Simulation summary

SnCa2Se4 (Cmmm)
functional: G₀W₀@r²SCAN (with r²SCAN's spin-orbit coupling added)
minimum vertical band gap from one-shot GW with spin-orbit coupling: 1.62 eV
theoretical direct QP gap minus fundamental QP gap (G_0W_0, SOC included): 0.00 eV